DFT results

Task: estimate the at 1064 nm, r2SCAN carried to HSE06's gap by Miller's rule result for cesium tetraperoxotantalate(V) (Cs3Ta(O2)4) [No. 121].
Answer: d_max at 1064 nm for E(2ω) ∥ E(ω) 0.88 pm/V, d_powder(1064 nm) 0.64 pm/V and nonlinear optical figure of merit d²/n³ for phase matching at 1064 nm 0.00 pm²/V²

Task: estimate the at 1064 nm, r2SCAN carried to HSE06's gap by Miller's rule result for Pb4Hf3TeO13 [No. 160].
Answer: d_max at 1064 nm for E(2ω) ∥ E(ω) 5.43 pm/V, d_powder(1064 nm) 3.36 pm/V and nonlinear optical figure of merit d²/n³ for phase matching at 1064 nm 0.00 pm²/V²